First-principles data

scandium zirconium oxide Sc2ZrO [P63/mmc, #194], (11-20) face, film thickness 7.9 Å | DFT-r2SCAN | average DOS within approximately ±0.2 eV of the Fermi level 0.959 states/eV per atom
intermetallic GdAuSn [P63mc, #186], (10-10) face, film thickness 12.1 Å | DFT-HSE06 | average DOS within approximately ±0.2 eV of the Fermi level 0.347 states/eV per atom | spin polarization ratio near the Fermi energy 20.23 % | largest on-site spin moment 7.212 Bohr magnetons